compound & space group & case & functional & density of states within about 0.2 eV of the Fermi level [states/eV per atom] & energy relative to the unstrained cell [meV/atom] & uniaxial stress, positive in tension [GPa] \\
\hline
TiAl2 & Cmmm & +1% uniaxial strain along [010] & DFT-PBE & 0.443 & 0.829 & 1.785 \\